{"formula": "NaAlTe2", "sg": "I-42d", "case": "(110) facet", "xc": "DFT-r2SCAN", "remark": "on (110), next to Al and Te", "barrier to splitting adsorbed H2 in r2SCAN [eV]": 1.03, "barrier to splitting gaseous H2 in r2SCAN [eV]": 0.956, "energy of H2's fragments side by side in r2SCAN [eV]": 0.33, "transition-state energy for splitting H2 in r2SCAN [eV]": 0.96}
{"formula": "LaY2Pt9", "sg": "R-3m", "case": "(0001) surface", "xc": "DFT-r2SCAN", "remark": "on the Pt side of (0001), next to Pt", "barrier to splitting adsorbed H2 in r2SCAN [eV]": 0.01, "energy of H2's fragments side by side in r2SCAN [eV]": -0.51, "transition-state energy for splitting H2 in r2SCAN [eV]": -0.27}
{"formula": "Nb2NiSi2", "sg": "Immm", "case": "(121) surface", "xc": "DFT-r2SCAN", "remark": "on (121), next to Nb and Ni", "barrier to splitting adsorbed H2 in r2SCAN [eV]": 0.06, "transition-state energy for splitting H2 in r2SCAN [eV]": -0.43}
{"formula": "Sc4GeN3", "sg": "P63/mmc", "case": "(21-30) surface", "xc": "DFT-r2SCAN", "remark": "on (21−30), next to Sc", "barrier to splitting adsorbed H2 in r2SCAN [eV]": 0.06, "transition-state energy for splitting H2 in r2SCAN [eV]": -0.18}
{"formula": "Pd2CuH2", "sg": "I4/mmm", "case": "(103) surface", "xc": "DFT-r2SCAN", "remark": "on the second side of (103), nearest to Pd", "barrier to splitting adsorbed H2 in r2SCAN [eV]": 0.16}
{"formula": "K3BiSe3", "sg": "P2_13", "case": "(100) facet", "xc": "DFT-r2SCAN", "remark": "on (100), next to Bi, K and Se", "barrier to splitting adsorbed H2 in r2SCAN [eV]": 1.64, "barrier to splitting gaseous H2 in r2SCAN [eV]": 1.576, "energy of H2's fragments side by side in r2SCAN [eV]": 1.47, "transition-state energy for splitting H2 in r2SCAN [eV]": 1.58}
{"formula": "Y2Rh3Ge", "sg": "R-3m", "case": "(01-12) surface", "xc": "DFT-r2SCAN", "remark": "on (01−12), next to Rh", "barrier to splitting adsorbed H2 in r2SCAN [eV]": 0.03, "transition-state energy for splitting H2 in r2SCAN [eV]": -0.17}
{"formula": "CaYMg6", "sg": "Amm2", "case": "(011) facet", "xc": "DFT-r2SCAN", "remark": "on the second side of (011), nearest to Y", "barrier to splitting adsorbed H2 in r2SCAN [eV]": 0.04, "barrier to splitting gaseous H2 in r2SCAN [eV]": 0.026, "transition-state energy for splitting H2 in r2SCAN [eV]": -0.16}
{"formula": "CdNiAlO4", "sg": "C2/c", "case": "(11-2) surface", "xc": "DFT-r2SCAN", "remark": "on (11−2), next to Cd and O", "barrier to splitting adsorbed H2 in r2SCAN [eV]": 0.46, "barrier to splitting gaseous H2 in r2SCAN [eV]": 0.32, "transition-state energy for splitting H2 in r2SCAN [eV]": 0.32}
{"formula": "chalcopyrite MgSnAs2", "sg": "I-42d", "case": "(110) surface", "xc": "DFT-r2SCAN", "remark": "on (110), next to As and Mg", "barrier to splitting adsorbed H2 in r2SCAN [eV]": 1.08, "barrier to splitting gaseous H2 in r2SCAN [eV]": 0.982, "energy of H2's fragments side by side in r2SCAN [eV]": 0.77, "transition-state energy for splitting H2 in r2SCAN [eV]": 0.98}
{"formula": "Zn3V2O8", "sg": "Cmce", "case": "(010) surface", "xc": "DFT-r2SCAN", "remark": "on (010), nearest to O and Zn", "barrier to splitting adsorbed H2 in r2SCAN [eV]": 0.62, "barrier to splitting gaseous H2 in r2SCAN [eV]": 0.503, "energy of H2's fragments side by side in r2SCAN [eV]": -0.23, "transition-state energy for splitting H2 in r2SCAN [eV]": 0.50}
{"formula": "Zr3O", "sg": "P6_322", "case": "(11-21) facet", "xc": "DFT-r2SCAN", "remark": "on the first side of (11−21), next to Zr", "barrier to splitting adsorbed H2 in r2SCAN [eV]": 0.03, "energy of H2's fragments side by side in r2SCAN [eV]": -2.32, "transition-state energy for splitting H2 in r2SCAN [eV]": -0.50}
{"formula": "BaMg2In2", "sg": "I4/mmm", "case": "(103) facet", "xc": "DFT-r2SCAN", "remark": "on (103), next to Ba and In", "barrier to splitting adsorbed H2 in r2SCAN [eV]": 0.31, "barrier to splitting gaseous H2 in r2SCAN [eV]": 0.238, "energy of H2's fragments side by side in r2SCAN [eV]": -0.26, "transition-state energy for splitting H2 in r2SCAN [eV]": 0.24}
{"formula": "Y4TaN5", "sg": "I4", "case": "(001) facet", "xc": "DFT-r2SCAN", "remark": "on the Y4TaN4 side of (001), next to N and Y", "barrier to splitting adsorbed H2 in r2SCAN [eV]": 0.34, "barrier to splitting gaseous H2 in r2SCAN [eV]": 0.216, "energy of H2's fragments side by side in r2SCAN [eV]": -0.30, "transition-state energy for splitting H2 in r2SCAN [eV]": 0.22}
{"formula": "pyrite-type CdS2", "sg": "Pa-3", "case": "(100) facet", "xc": "DFT-r2SCAN", "remark": "on (100), next to S", "barrier to splitting adsorbed H2 in r2SCAN [eV]": 1.22, "barrier to splitting gaseous H2 in r2SCAN [eV]": 1.151, "transition-state energy for splitting H2 in r2SCAN [eV]": 1.15}
{"formula": "LaGeBi", "sg": "Cmcm", "case": "(130) facet", "xc": "DFT-r2SCAN", "remark": "on (130), next to Ge and La", "barrier to splitting adsorbed H2 in r2SCAN [eV]": 0.18, "energy of H2's fragments side by side in r2SCAN [eV]": -0.42, "transition-state energy for splitting H2 in r2SCAN [eV]": -0.03}